Calculated properties

Q: What does DFT (PBEsol) give for KCa₄(BO₃)₃ (Ama2)?
A: The net spin moment is 0.00 Bohr magnetons per atom.

Q: What does r2SCAN meta-GGA give for Cd₂SnAs₂ (P3̄m1)?
A: The ρ is 6.68 g/cm3, the E_hull (compound itself excluded from the hull) is 87 meV per atom, the cohesive energy (E_coh) is 2.31 eV/atom and the DOS at the Fermi level is 0.04 per eV per atom.